{"formula": "interface between Si4O5N2 and Si(001)", "case": "Si dangling bond (backed by three Si, a model of the Pb1 centre) with added H near the interface, 1.1 Å deep in Si, measured from interface 2", "xc": "HISS", "remark": "one site in one model; shallow levels aren't counted; a lower structure may be missing", "Fermi-level-independent charge state within the band gap of Si [e]": 0.00}
{"formula": "O vacancy with added 2 F near the interface of SiO2 on Si(001) (model 2)", "case": "within non-crystalline SiO2, 0.2 Å from interface no. 1", "xc": "hybrid DFT (HSE06)", "remark": "one site in one model; shallow levels aren't counted", "Fermi-level-independent charge state within the band gap of Si [e]": 0.00}
{"formula": "dangling bond on a Si atom back-bonded to three Si atoms, with H added, near the interface between Al2O3 and Si(001)", "case": "interface 1 (Al2O3 on the upper Si(001) face), 0.9 Å into the Si", "xc": "hybrid DFT (HSE06)", "remark": "one site in one model; shallow levels aren't counted; a lower structure may be missing", "Fermi-level-independent charge state within the band gap of Si [e]": 0.00}
{"formula": "an N dangling bond (backed by two Si) with S in place of the N near the interface of Si3N4 on Si(001)", "case": "0.6 Å into the amorphous Si3N4 from interface 2", "xc": "HISS", "remark": "one site in one model; shallow levels aren't counted", "Fermi-level-independent charge state within the band gap of Si [e]": 0.00}
{"formula": "Si2N2O/Si(001) interface with a nearby nitrogen vacancy", "case": "z = 0.7 Å into a-Si2N2O (z = 0 at interface 2), bonding neighbors: 3 Si", "xc": "HISS", "remark": "one site in one model; shallow levels aren't counted; the defect moves or rebonds away from this site", "Fermi-level-independent charge state within the band gap of Si [e]": 1}